First-principles data

[GGA-PBE] Ni₂InSb(100) surface (space group #31), 3.8 Å film: electron work function = 4.24 eV
[GGA-PBE] Y₂BiO₂(100) surface (space group #139), 9.7 Å film: electron work function = 2.93 eV
[LDA] MnNiCl2I2 (space group Cm), sheet, 2 layers (remark: doubtful): electron work function = 5.74 eV
[GGA-PBE] CaV₂As₂(112̄0) surface (space group #164), 7.9 Å film: electron work function = 3.70 eV
[GGA-PBEsol] NbCoSn (space group F-43m), (110) surface, 6.2 Å film: electron work function = 4.39 eV
[revPBE] TiVSi₄(010) surface (space group #38), 6.9 Å film: electron work function = 4.21 eV
[PW91] BaCo₂As₂(101) surface (space group #139), 11.1 Å film: electron work function = 3.64 eV
[optB88-vdW] FeCo₂, (001)-oriented film, about 8 Å thick ({0001} on the underlying hexagonal axes), with Ru for the outermost Fe: electron work function = 5.03 eV
[r2SCAN+D3(BJ)] WMoN₂(101̄0) surface (space group #164), 4.9 Å film: electron work function = 4.61 eV
[GGA-PBE] CoTe2, (010) film, about 9 Å thick: electron work function = 4.74 eV
[GGA-PBEsol] niobium(IV) oxide, neutral vacancy on the Nb sublattice in a sheet, under +1% of biaxial strain in its plane, 36-atom cell (remark: doubtful): electron work function = 7.05 eV
[GGA-PBEsol] SrAu2As2 (space group P4/nmm), (100) surface, 6.8 Å film: electron work function = 4.30 eV
[LDA] ScGe2SbS5 (space group P3m1), sheet, 2 layers (remark: doubtful): electron work function = 4.35 eV
[GGA-PBE] VN (space group F-43m), (110) surface, 10.8 Å film: electron work function = 4.62 eV; vs experimental value: VN (Fm-3m): work function = 3.56 eV
[AM05] Ru₂Ni(112̄0) surface (space group #164), 5.3 Å film: electron work function = 4.17 eV
[GGA-PBE] Fe2P-type Pt₂Ge(101̄0) surface, 17.7 Å film: electron work function = 4.99 eV
[LDA] Mn₂CdSi(110) surface (space group #123), 7.7 Å film: electron work function = 4.53 eV
[r²SCAN] TiSnSSe₃, Cl at the S position in a sheet, 1 in 6: electron work function = 5.91 eV
[HSE] Sr₄As₂O, (100)-oriented film, about 7 Å thick (on the ordered crystal's own axes), with Ca for the outermost Sr (remark: doubtful: the step to a band edge, which was taken from another method's bands, may not hold here): electron work function = 3.12 eV
[GGA-PBE] AuCu(112̄0) surface (space group #187), 7.1 Å film: electron work function = 4.78 eV
[GGA-PBEsol] Ta₂NbSi₆(001) surface (space group #21), 6.6 Å film: electron work function = 4.15 eV
[GGA-PBEsol] Nb₃Te₄(0001) surface (space group #176), 5.4 Å film: electron work function = 4.51 eV
[PBE+D4] ZnSiBi₂(112̄0) surface (space group #160), 9.0 Å film: electron work function = 4.13 eV
[GGA-PBE] ScNbSi₂(010) surface (space group #26), 10.4 Å film: electron work function = 3.71 eV